DFT results

According to r²SCAN, the neutral indium vacancy (V<sub>In</sub>) (next to 1 P and 3 Sb) in orthorhombic In<sub>2</sub>PSb (Ima2, orthorhombic) (32 atoms per supercell, pure elements as reference) has a formation enthalpy of 2.37 eV. At the r²SCAN+SOC level, the neutral niobium vacancy (Vac<sub>Nb</sub>) in cubic V<sub>2</sub>Nb (Fd-3m, cubic) (Nb-rich environment, 24 atoms per supercell) shows a formation enthalpy of 5.61 eV. According to PBEsol, neutral aluminum on the hafnium site (Al<sub>Hf</sub>) in hexagonal Al<sub>3</sub>CoHf<sub>2</sub> (P6<sub>3</sub>/mmc, hexagonal) (36 atoms per supercell, pure elements as reference) has a formation enthalpy of 0.52 eV. According to r²SCAN, the neutral gallium vacancy (V<sub>Ga</sub>) (site 1 of 2) in trigonal GaInScN<sub>3</sub> (P3m1, trigonal) (36 atoms per supercell, pure elements as reference) has a formation enthalpy of 6.77 eV.